Calculated properties

Calculations on Mg on Si's site next to Ti on Si's site in β-Si3N4 (P63/m) (net spin 1 μB at charge -1 and 0 μB at charge -2) with DD-r2SCAN + one-dimensional multiphonon theory with HSE06 coupling (remark: from an extrapolated curve; such values missed their lab check badly, and real capture can be far faster) yield a direct multiphonon hole capture cross-section at room temperature, charge state -2 of 3.1e-15 cm².

With r2SCAN + one-dimensional multiphonon theory with HSE06 coupling, we obtain for a tungsten atom occupying a hafnium lattice site in polar orthorhombic HfO2 (Pca21, orthorhombic) (net spin 3 μB at charge -1 and 2 μB at charge -2) (remark: one charge is never the lowest (negative U); from an extrapolated curve; such values missed their lab check badly, and real capture can be far faster) an electron capture cross-section σ_n at room temperature via direct multiphonon emission, defect charge q = -1 before capture of 2.1e-17 cm².